## amorphous In-Ga-Zn oxide (In:Ga:Zn = 1:1:2), O atom (neighbours Zn at 1.99 Å (which has 4 O), In at 2.09 Å (6 O), In at 2.10 Å (6 O), Zn at 2.11 Å (3 O); 2.53 Å from the defect) at interstitial H (charge -1; as H on metal; nearest metals Zn at 1.6 Å, Zn at 1.9 Å, Zn at 2.6 Å, Ga at 2.8 Å and Zn at 3.2 Å)
r2SCAN meta-GGA results
remark: not checked against measurements; a learned potential made the glass; usually not the lowest form at this charge; without the cell's charged background, about 0.2 eV higher per unit of positive charge; with the core hole its sign may differ
initial-state ΔBE(O 1s) vs. the O mean in the defect-free film: -0.14 eV
initial-state O 1s core-level binding energy shift relative to the same atom in the defect-free structure: -0.63 eV

## NH3* → NH2* + H* on acac-precovered Ir(111) (3.1 acac/nm²), 1.61 nm² cell, acac: acetylacetonate
harmonic transition-state theory on rev-vdW-DF2 results
remark: this method missed its lab check on clean surfaces' barriers; the layer rearranges into a lower form than its reference; the layer has a lower arrangement that the search missed; the search may have missed a lower arrangement of the layer
log10 of the site-normalized backward rate constant in s⁻¹ at unit coverages, 300 °C: 9.8

## adsorbate-free Si0.75Ge0.25(001)-(2×1) with its in-plane lattice constrained to that of Si (−1.0%), reaction SiH3CH3(g) → SiH2CH3* + H* (dissociative adsorption; SiH2CH3 goes to the Ge atom and H to the Si atom) at the two atoms of one dimer (bare Si and bare Ge), in-plane supercell area 2.36 nm²
rev-vdW-DF2//r²SCAN+rVV10 results
remark: r2SCAN+rVV10 missed its lab check on barriers; one random arrangement of the alloy
forward reaction barrier from the adsorbed state: 0.56 eV
energy of the transition state above the separated reactants: -0.01 eV
reverse activation energy: 1.69 eV
max(Ej − Ei) over all states i and later states j of the reaction path: 0.56 eV

## corundum (alumina), substitutional P on the O site (P_{O}), 1×10²⁰ cm⁻³ defects in the +5 charge state, P displaced on relaxation into an interstitial–vacancy-like pair, without phonon–carrier scattering
r²SCAN + T-matrix and Boltzmann transport results
remark: this method missed its lab check on dopants that give free carriers; the defect's scattering is probably a little low
phonon thermal conductivity normal to the c-axis at 300 K: 23.5 W/mK
lattice thermal conductivity along the c axis at 300 K: 24.5 W/mK